1. NaAc2SbO6 [P21/c], neutral O vacancy, O-rich: r2SCAN meta-GGA ΔEf 4.61 eV
2. LiMgPdSn-type TiFeCoAl, neutral iron monovacancy, under iron-rich conditions: r2SCAN meta-GGA ΔEf 1.27 eV
3. Tl4Y7UCl28 [P1], neutral Cl vacancy, Cl-rich: r2SCAN+rVV10 ΔEf 4.34 eV
4. CaPb2MgO6 [R3], neutral oxygen monovacancy, under oxygen-rich conditions: r2SCAN meta-GGA ΔEf 2.15 eV
5. Li2GaAlO4 [Imma], neutral oxygen monovacancy, under oxygen-rich conditions: r2SCAN meta-GGA ΔEf 5.92 eV
6. InAlP2 [I-42d], neutral In vacancy, In-rich: r2SCAN+rVV10 ΔEf 4.87 eV
7. Ba8Bi4ScGa3O24 [I4/mmm], neutral bismuth monovacancy, under bismuth-rich conditions: r2SCAN meta-GGA ΔEf 6.96 eV
8. Na2WO4 [Fd-3m], neutral O vacancy, O-rich: r2SCAN+U ΔEf 5.23 eV
9. Sm3IrIn5 [P-62m], neutral indium monovacancy, under indium-rich conditions: r2SCAN meta-GGA ΔEf 1.79 eV
10. Hf3ZrO8 [P-42m], neutral oxygen monovacancy, under oxygen-rich conditions: r2SCAN meta-GGA ΔEf 6.34 eV
11. Mg2Ni2Ta2O9 [Pbcn], neutral oxygen monovacancy, under oxygen-rich conditions: r2SCAN+U ΔEf 5.55 eV
12. Sc4SbO4(AsO4)3 [P-4m2], neutral oxygen monovacancy, under oxygen-rich conditions: r2SCAN meta-GGA ΔEf 1.80 eV